Compound	Space group	Theory	Result
ordered Mg₀.₇₅Cd₀.₂₅O	Cmmm	r2SCAN + SOC	valence spin splitting 0.00 meV; valence spin splitting coefficient α 0.00 eV Å; conduction spin splitting 0.00 meV; conduction spin splitting coefficient α 0.00 eV Å
LaBiO₂Te	I4mm	r2SCAN + SOC	valence spin splitting 0.00 meV; conduction spin splitting 13 meV; conduction spin splitting coefficient α 0.58 eV Å
C13H7ClN2O2	P-1	r2SCAN + SOC	valence spin splitting 0.00 meV; valence spin splitting coefficient α 0.00 eV Å; conduction spin splitting 0.00 meV; conduction spin splitting coefficient α 0.00 eV Å
monoclinic Bi₅O₇I	-	r2SCAN + SOC	valence spin splitting 0.00 meV; valence spin splitting coefficient α 0.00 eV Å; conduction spin splitting 0.00 meV; conduction spin splitting coefficient α 0.00 eV Å